{"compound": "ZrTi4Fe5", "space_group": "P4/mmm, no. 123", "method": "r2SCAN", "interband ε2 at 3 eV": 19, "interband ε2 at 5 eV": 8.8}
{"compound": "HoAl3(BO3)4", "space_group": "R32", "method": "r2SCAN", "shear modulus μ [GPa]": 92.6, "modulus of elasticity [GPa]": 242, "Poisson ratio": 0.31, "crystal density [g/cm³]": 4.46, "bulk modulus (K) [GPa]": 198, "universal anisotropy": 0.82}
{"compound": "Y(OH)2Br", "space_group": "P21/m", "method": "r2SCAN+rVV10", "average Bader volume of Y [Å^3]": 12.8, "average Bader volume of O [Å^3]": 13.5, "average Bader volume of H [Å^3]": 2.2, "average Bader volume of Br [Å^3]": 30.8}
{"compound": "CuFe2(PO4)3", "space_group": "C2/c, no. 15", "method": "r2SCAN+U", "maximum ρλ over the transport axes [×10⁻¹⁶ Ω m²]": 179, "charge-current spin polarization Pj [%]": 52}
{"compound": "Ti3Au2Ga3", "space_group": "Immm", "method": "r2SCAN", "density of states at the Fermi level [per eV per atom]": 0.57}
{"compound": "Cs3Li2PbF9", "space_group": "P-3m1, no. 164", "method": "r2SCAN", "calculated lowest direct energy gap with spin–orbit effects [eV]": 3.16}
{"compound": "PdC10N2H10Cl6", "space_group": "P-1, no. 2", "method": "r2SCAN+rVV10 shifted to the HSE06 gap", "absorption threshold for vertical transitions at α = 1 μm⁻¹ [eV]": 3.61, "calculated absorption onset relative to the band gap [eV]": 0.18, "absorption threshold for vertical transitions at α = 10 μm⁻¹ [eV]": 3.97, "α_dir(589 nm) [per μm]": 0.00, "photovoltaic efficiency limit of a 0.5 μm film from direct optical transitions [%]": 0.7}
{"compound": "Mg17Zn11Al", "space_group": "Cm", "method": "r2SCAN", "volume per atom [A^3/atom]": 18.3}
{"compound": "Li2ErTmS4", "space_group": "P2/m, no. 10", "method": "r2SCAN", "energy separation between the two highest valence bands [eV]": 0.03}
{"compound": "CdZnPdF6", "space_group": "P-31c, no. 163", "method": "r2SCAN", "hull distance [meV atom⁻¹]": 36, "atomization energy per atom [eV atom⁻¹]": 3.45, "crystal density [g/cm³]": 5.48}
{"compound": "Cs2RbYF6", "space_group": "Fm-3m, no. 225", "method": "HSE06", "calculated band gap Eg [eV]": 8.42}
{"compound": "Ca2CrO4", "space_group": "C2", "method": "r2SCAN+U", "volume per atom [A^3/atom]": 11.7}